First-principles data

the bond-cleaving attack of HF, accompanied by HCl, on the Si–N bond of the Si3N4 cluster model Si(OH)F2-NHSiH3 in water (extra explicit H2O: 3, etchant: 1 mol/L, preassociated, mechanism: associative) was studied in ωB97M-V/SMD//B3LYP-D4 (remark: this method missed its lab check), where its ΔE_el(separated reactants → reactant complex) equals -43.0 kJ/mol, its E_el(TS1) − E_el(separated reactants) for Si–F bond formation with H transfer equals -24.9 kJ/mol, its electronic energy of the adduct intermediate relative to the separated reactants equals -108.1 kJ/mol and its E_el(product complex) − E_el(separated reactants) equals -136.4 kJ/mol.

Within ωB97M-V/SMD//B3LYP-D4, N(CH3)4⁺-assisted Ge–Si cleavage by aqueous OH⁻ in the GeH(SiH3)2-SiH3 model of SiGe (extra explicit H2O: 3, etchant: 1 mol/L, preassociated, pathway: direct, no adduct) (remark: this method missed its lab check) is found to have a ΔE_el(separated reactants → reactant complex) of -29.9 kJ/mol, an electronic energy of the first transition state relative to the separated reactants (Ge-O forms, Ge-Si breaks and H transfer) of 58.1 kJ/mol, an electronic energy ΔE of the intermediate (scissile bond broken, incoming group attached to the center) with respect to the free reactants of 46.2 kJ/mol, a relative electronic energy of TS2 (H transfer, separated reactants as zero) of 69.5 kJ/mol and an E_el(product complex) − E_el(separated reactants) of -19.5 kJ/mol.

Within ωB97M-V/SMD//B3LYP-D4, the cleavage of the Si–Ge bond by aqueous HF2⁻ in the Si(OH)3-Ge(GeH3)3 cluster model of SiGe (3 extra explicit H2O, [etchant] = 1 M, associative pathway) (remark: this method missed its lab check) is found to have a ΔE_el(separated reactants → reactant complex) of -64.7 kJ/mol, an electronic energy of TS1 (Si–F bond formation) relative to the isolated reactants of -23.2 kJ/mol, an electronic energy of INT1 (adduct) relative to the isolated reactants of -51.9 kJ/mol, an electronic energy of the second saddle point (Si-Ge breaking) relative to the separated-reactant asymptote of -41.9 kJ/mol, an electronic energy of the second intermediate (bond cleaved, new group on the central atom) relative to the separated reactants of -76.0 kJ/mol and an electronic energy of TS3 (3 H transfers) relative to the separated reactants of -34.1 kJ/mol.

Within ωB97M-V/SMD//B3LYP-D4, Ge–Si bond oxidation by aqueous H2O2/NH3 in the GeH(SiH3)2-SiH3 cluster model of SiGe (multi-step oxidation pathway, 3 extra explicit waters, 1 mol L⁻¹ pre-associated etchant) (remark: this method missed its lab check) is found to have a ΔE_el(separated reactants → reactant complex) of -20.6 kJ/mol, an electronic energy of TS1 (Si–O bond formation) relative to the isolated reactants of -5.9 kJ/mol, an electronic energy of the intermediate before bond cleavage, relative to separated reactants of -13.2 kJ/mol, an electronic energy of the second transition state relative to the separated reactants (Ge-O forms, Ge-Si breaks, O-O breaks and 2 H transfers) of 14.6 kJ/mol and an E_el(product complex) − E_el(separated reactants) of -449.1 kJ/mol.

Within ωB97M-V/SMD//B3LYP-D4, the Ge-O hydrolysis step in acidic wet etching of GeO2 (modeled by the Ge(OH)3-OGe(OH)3 cluster) with aqueous H3O⁺ (2 extra explicit H2O, [etchant] = 1 M, associative pathway) (remark: this method missed its lab check; probably too high, as the hydronium must stay beside the bond) is found to have a ΔE_el(separated reactants → reactant complex) of -53.5 kJ/mol, an electronic energy of TS1 (Ge–O bond formation) relative to the isolated reactants of -38.3 kJ/mol, an electronic energy of INT1 (adduct) relative to the isolated reactants of -39.5 kJ/mol, a relative electronic energy of TS2 (H transfer, separated reactants as zero) of -23.5 kJ/mol, a ΔE_el(separated reactants → adduct IM2) of -27.6 kJ/mol and an E_el(TS3, Ge–O breaking and H transfer) − E_el(separated reactants) of -21.5 kJ/mol.

the aqueous oxidation of the Si-Si bond of SiF-Si at a corner of a ten-atom cage cut from silicon and capped with H, as on a (111) face (a cluster model of silicon) by H2O2 with HF (3 further explicit waters, etchant at 1 mol/L, its parts already together, multistep oxidation) was studied in ωB97M-V/SMD//B3LYP-D4 (remark: this method missed its lab check), where its ΔE_el(separated reactants → reactant complex) equals -22.3 kJ/mol, its E_el(TS1) − E_el(separated reactants) for Si–O bond formation with H transfer equals 22.2 kJ/mol, its SCF energy of TS2 relative to the separated reactants, Si-O bond making, Si-Si and O-O bond rupture with H transfer equals 26.9 kJ/mol and its E_el(product complex) − E_el(separated reactants) equals -532.5 kJ/mol.

Within ωB97M-V/SMD//B3LYP-D4, the aqueous cleavage of the Si-O bond of Si(OH)3-OB(OH)2 (a cluster model of borosilicate glass) by HF with H3PO4 (3 further explicit waters, etchant at 1 mol/L, its parts already together, associative path) (remark: this method missed its lab check) is found to have a ΔE_el(separated reactants → reactant complex) of -42.7 kJ/mol, an E_el(TS1) − E_el(separated reactants) for Si–F bond formation with 2 H transfers of -2.0 kJ/mol, an electronic energy of INT1 (adduct) relative to the isolated reactants of -53.1 kJ/mol, a relative electronic energy of TS2 (H transfer, separated reactants as zero) of -38.3 kJ/mol, a ΔE_el(separated reactants → adduct IM2) of -48.0 kJ/mol and an electronic energy of the third transition state (hydrogen transfer) with respect to the separated reactants of -44.3 kJ/mol.

the aqueous cleavage of the Si-C bond of Si(CH3)(OH)2-CH3 (a cluster model of a low-k organosilicate) by F⁻ (3 further explicit waters, etchant at 1 mol/L, associative path) was studied in ωB97M-V/SMD//B3LYP-D4 (remark: this method missed its lab check), where its ΔE_el(separated reactants → reactant complex) equals -49.0 kJ/mol, its electronic energy of TS1 (Si–F bond formation) relative to the isolated reactants equals -0.2 kJ/mol, its electronic energy of the adduct intermediate relative to the separated reactants equals -8.9 kJ/mol, its E_elec(TS2, Si–C breaking and H transfer) − E_elec(separated reactants) equals 106.8 kJ/mol and its E_el(product complex) − E_el(separated reactants) equals -120.0 kJ/mol.

the In(OH)2(H2O)-OSi(OH)3 + HF2⁻ reaction in water (In–O bond breaking, In silicate cluster model) (3 additional explicit water molecules, 1 M etchant, pathway in which the metal first binds the incoming group) was studied in ωB97M-V/SMD//B3LYP-D4 (remark: this method missed its lab check; includes the metal's uptake of water; the metal may hold too few waters; forms with a further bridge, which can be much lower, were left out), where its ΔE_el(separated reactants → reactant complex) equals -142.5 kJ/mol, its electronic energy of TS1 (In–F bond formation) relative to the isolated reactants equals -119.4 kJ/mol, its ΔE_elec(separated reactants → IM1, bond unbroken, new metal-bound group other than H2O) equals -149.3 kJ/mol, its electronic energy of transition state 2, where the indium–fluorine bond forms, relative to infinitely separated reactants equals -125.3 kJ/mol, its ΔE_elec (separated reactants → Int2, bond intact, new metal-bound group other than H2O) equals -156.2 kJ/mol and its electronic energy of TS3 (2 H transfers) relative to the separated reactants equals -110.6 kJ/mol.

the aqueous oxidation of the Si-Si bond of Si(OH)3-SiH2CH3 (a cluster model of carbon-doped silicon) by peracetic acid (explicit solvation by 3 extra waters, 1 molar etchant, oxidation in more than one elementary step) was studied in ωB97M-V/SMD//B3LYP-D4 (remark: this method missed its lab check), where its ΔE_el(separated reactants → reactant complex) equals -38.9 kJ/mol, its E_el(TS1) − E_el(separated reactants) for Si–O bond formation with H transfer equals 11.0 kJ/mol, its electronic energy of INT1 (adduct) relative to the isolated reactants equals 0.3 kJ/mol, its relative electronic energy of TS2 (H transfer, separated reactants as zero) equals -0.7 kJ/mol, its ΔE_el(separated reactants → adduct IM2) equals -15.7 kJ/mol and its electronic energy of the third transition state relative to the separated reactants (Si-O forms, Si-Si breaks, O-O breaks and H transfer) equals 12.7 kJ/mol.

the aqueous oxidation of the Ge-Si bond of GeH(SiH3)(OH)-SiH3 (a cluster model of SiGe) by H2SO5 (3 further explicit waters, etchant at 1 mol/L, its parts already together, one-step oxidation) was studied in ωB97M-V/SMD//B3LYP-D4 (remark: this method missed its lab check), where its ΔE_el(separated reactants → reactant complex) equals -49.6 kJ/mol, its electronic energy of the transition state relative to the separated reactants (Ge-O forms, Si-O forms, Ge-Si breaks, O-O breaks and 3 H transfers) equals 29.9 kJ/mol and its E_el(product complex) − E_el(separated reactants) equals -510.4 kJ/mol.

the breaking of the Ge-Si bond in a cluster model of SiGe, Ge(SiH3)(OH)2-SiH3, on reaction with HF in the aqueous phase (6 extra explicit H2O, [etchant] = 1 M, associative pathway) was studied in ωB97M-V/SMD//B3LYP-D4 (remark: this method missed its lab check), where its ΔE_el(separated reactants → reactant complex) equals -53.6 kJ/mol, its electronic energy of TS1 (Ge–F bond formation) relative to the isolated reactants equals -20.1 kJ/mol, its electronic energy of INT1 (adduct) relative to the isolated reactants equals -27.5 kJ/mol, its electronic energy of the second saddle point (Ge-Si breaking) relative to the separated-reactant asymptote equals 73.3 kJ/mol, its electronic energy of the second intermediate (bond cleaved, new group on the central atom) relative to the separated reactants equals 74.5 kJ/mol and its electronic energy of TS3 (2 H transfers) relative to the separated reactants equals 93.6 kJ/mol.